Calculated properties

Formula & Functional & Remark & Energy difference between substitutional C and the most stable state of C there [eV] & E(C_i) − E(most stable C state there) [eV] \\
\hline
C diffusion along the Σ5 (210)[001] symmetric tilt grain boundary in fcc Ag & r2SCAN meta-GGA & this method missed its lab check & 0.32 & 0.00 \\
C diffusion in bulk Cu & RPBE+D4 & the same calculation in r2SCAN missed its lab check & 1.38 & 0.00 \\